Calculated properties

We ran GFN1-xTB (tight binding) on SnC2Si9 (P3) (+1% biaxial strain in the (0001) plane) (remark: doubtful) and found that its mean electron effective mass is 0.53 m_e.